| formula | system | functional | remark | share of sites whose stable charge is +2 [%] | share of sites whose stable charge is 0 [%] |
|---|---|---|---|---|---|
| oxygen vacancy in 4:1:1 amorphous In-Ga-Sn oxide (In:Ga:Sn cation ratio) | Fermi level at the conduction band minimum (CBM), statistics over 22 possible electron trap sites | r²SCAN | a learned potential made the glass; not checked against measurements | 91 | 9 |